1. orthorhombic YCu4Al8 (Immm, orthorhombic), neutral Al vacancy (VAl) (10-fold site), 26-atom cell: PBEsol mean outward shift of the defect site's first shell of neighbours -0.081 Å, largest shift of a host atom 0.201 Å
2. InGa2AlO6 (Cm), neutral Al-on-Ga antisite (site 2 of 2), 30-atom cell: PBE mean outward shift of the defect site's first shell of neighbours -0.072 Å, largest shift of a host atom 0.083 Å
3. trigonal Ti2S3Se (P3m1, trigonal), neutral S vacancy (VS) (site 3 of 3), 24-atom cell: r2SCAN+D3(BJ) mean outward shift of the defect site's first shell of neighbours 0.207 Å, largest shift of a host atom 0.211 Å
4. rock-salt YAs (Fm-3m), neutral Y vacancy, 32-atom cell: PBEsol mean outward shift of the defect site's first shell of neighbours 0.009 Å, largest shift of a host atom 0.026 Å
5. orthorhombic SnPN3 (Amm2, orthorhombic), neutral P vacancy (VP), 30-atom cell: PBE mean outward shift of the defect site's first shell of neighbours 0.185 Å, largest shift of a host atom 0.402 Å
6. MnNiF4 (Cmmm), neutral Mn vacancy, 24-atom cell: PBEsol mean outward shift of the defect site's first shell of neighbours 0.128 Å, largest shift of a host atom 0.205 Å
7. GeSb2Se2Te2 (R3m), neutral Ge vacancy, 28-atom cell: rev-vdW-DF2 mean outward shift of the defect site's first shell of neighbours -0.050 Å, largest shift of a host atom 0.192 Å
8. monoclinic BaNCSCl (P21/m, monoclinic), neutral C-on-N antisite (CN), 30-atom cell: PBEsol mean outward shift of the defect site's first shell of neighbours 0.050 Å, largest shift of a host atom 0.230 Å
9. monoclinic TaNbC (P2/m, monoclinic), neutral Ta vacancy (VTa), 24-atom cell: LDA mean outward shift of the defect site's first shell of neighbours 0.072 Å, largest shift of a host atom 0.091 Å
10. rhombohedral Ge5Si (R3, rhombohedral), neutral Si-on-Ge antisite (SiGe) (site 5 of 6), 24-atom cell: PBE mean outward shift of the defect site's first shell of neighbours -0.045 Å, largest shift of a host atom 0.049 Å
11. rhombohedral GaAlSb2 (R3m, rhombohedral), neutral Ga vacancy (VGa), 28-atom cell: PBEsol mean outward shift of the defect site's first shell of neighbours -0.334 Å, largest shift of a host atom 0.339 Å
12. zirconium carbosulfide MAX phase, neutral C vacancy (VC), 32-atom cell: PBEsol mean outward shift of the defect site's first shell of neighbours 0.074 Å, largest shift of a host atom 0.074 Å
13. BiCuSeO (P4/nmm), neutral Cu vacancy, 32-atom cell: PBE mean outward shift of the defect site's first shell of neighbours -0.022 Å, largest shift of a host atom 0.068 Å
14. trigonal NbWS3Se (P3m1, trigonal), neutral W vacancy (VW), 24-atom cell: PBE+D3(BJ) mean outward shift of the defect site's first shell of neighbours 0.009 Å, largest shift of a host atom 0.128 Å
15. monoclinic In2GaAl3P6 (Cm, monoclinic), neutral Al vacancy (VAl) (site 2 of 2), 36-atom cell: PBE mean outward shift of the defect site's first shell of neighbours -0.022 Å, largest shift of a host atom 0.303 Å
16. Nb2CO (R-3m), neutral C vacancy, 28-atom cell: PBEsol mean outward shift of the defect site's first shell of neighbours -0.107 Å, largest shift of a host atom 0.150 Å